First-principles data

Crystal  Space group  System  Method  Calculated band gap [eV]
hexagonal SnGe  P6_3mc  +0.5% uniaxial strain along [0001]  SCAN  0.00